DFT results

r²SCAN gives an O atom (bonded to 1 In, 1 Ga and 1 Zn; 2.90 Å from the defect) at interstitial H (charge +1; as a hydroxyl; nearest metals Zn at 2.6 Å, In at 2.6 Å, In at 2.7 Å, Zn at 2.9 Å and Zn at 3.1 Å) in low-density amorphous structure of InGaZnO4 at 5.24 grams per cubic centimetre (remark: not checked against measurements; a learned potential made the glass; without the cell's charged background, about 0.2 eV higher per unit of positive charge; with the core hole its sign may differ) an O 1s binding energy shift in the initial-state approximation, relative to the O mean in the pristine film of 0.71 eV and an O 1s binding energy shift in the initial-state approximation, relative to the same atom without the defect of 0.34 eV.